1. Si (Fd$\bar{3}$m), Si-site W impurity at the 90-degree Shockley partial dislocation, Burgers vector 1/6⟨112⟩, line along ⟨110⟩, glide plane (111), core structure: glide set, with the single-period reconstruction, one defect per 15.4 Å of line: HSE06 on r2SCAN geometries (remark: the same calculation in r2SCAN missed its lab check; the clean core has a lower form, which was corrected for) binding energy to the dislocation (positive if they attract, Fermi level 0.1 eV above the valence band) 1.30 eV, binding energy to the dislocation (positive if they attract, Fermi level 0.98 eV above the valence band) 1.57 eV
2. SiC (P63mc), interstitial He at the C core of the basal 90° Shockley partial, 4H polytype, Burgers vector 1/3⟨1-100⟩, line along ⟨11-20⟩, glide plane (0001), core structure: glide set, with the single-period reconstruction, one defect per 12.3 Å of line: HSE06 on r2SCAN geometries (remark: the same calculation in r2SCAN missed its lab check in Si; the clean core has a lower form, which was corrected for) binding energy to the dislocation (positive if they attract, charge 0) 0.66 eV
3. GaAs (F$\bar{4}$3m), phosphorus replacing arsenic at the gallium core of the Lomer edge dislocation, Burgers vector 1/2⟨110⟩, line along ⟨110⟩, glide plane (001), core structure: 5/7 ring, one defect per 16.0 Å of line: r2SCAN (remark: this method missed its lab check in Si; the clean dislocation would itself be charged; the crystal between the cell's cores is strongly sheared) binding energy to the dislocation (positive if they attract, charge 0) 0.20 eV
4. InP (F$\bar{4}$3m), Cu interstitial at the P core of the perfect 60° dislocation, Burgers vector 1/2⟨110⟩, line along ⟨110⟩, glide plane (111), core structure: glide set, with a 5/7 ring and a single period, one defect per 16.7 Å of line: dielectric-dependent r2SCAN hybrid on r2SCAN geometries (remark: the same calculation in r2SCAN missed its lab check in Si; includes the potential of a charged line, which depends on the cell) binding energy to the dislocation (positive if they attract, charge +1) 1.47 eV